First-principles data

RuNb$_5$ (space group No. 123) (ε_[100] = +0.8%, uniaxial) was studied in mBEEF, where its DOS within ~0.2 eV of E$_F$ equals 0.750 states/eV per atom, its energy difference ΔE with respect to the unstrained lattice equals 0.571 meV/atom and its uniaxial normal stress (compression negative) equals 1.499 GPa. Within HSEsol, NbMo (space group No. 227) (remark: doubtful) is found to have a DOS within ~0.2 eV of E$_F$ of 0.573 states/eV per atom and a mean Fermi velocity ⟨v$_F$⟩ of 8.675 10⁵ m/s. Within DFT-LDA, BaAsF (space group No. 63) ((001) plane strained biaxially by +2%) (remark: doubtful) is found to have a DOS within ~0.2 eV of E$_F$ of 0.173 states/eV per atom. η-AuSn4 (space group Ccce) (-0.8% biaxial strain in the (010) plane) was studied in r²SCAN+SOC, where its DOS within ~0.2 eV of E$_F$ equals 0.406 states/eV per atom, its energy difference ΔE with respect to the unstrained lattice equals 0.931 meV/atom and its avg. in-plane stress (+ = tension) equals -0.838 GPa. Within HSE06 hybrid DFT, Ga$_3$IrLa (space group No. 107) is found to have a DOS within ~0.2 eV of E$_F$ of 0.489 states/eV per atom. Al$_2$Ni$_3$PdTi$_2$ (space group No. 115) was studied in r²SCAN-L, where its DOS within ~0.2 eV of E$_F$ equals 0.848 states/eV per atom. Al$_2$In$_3$N$_4$As (space group No. 160) (ε$_{biax}$ = -3% in the (10$\bar{1}$0) plane, all other strains zero) was studied in HSE06 hybrid DFT, where its DOS within ~0.2 eV of E$_F$ equals 0.045 states/eV per atom, its energy difference ΔE with respect to the unstrained lattice equals 28.79 meV/atom and its avg. in-plane stress (+ = tension) equals -10.54 GPa. Within r2SCAN meta-GGA, Sc2Ni2Ge (space group Immm) is found to have a DOS within ~0.2 eV of E$_F$ of 0.700 states/eV per atom.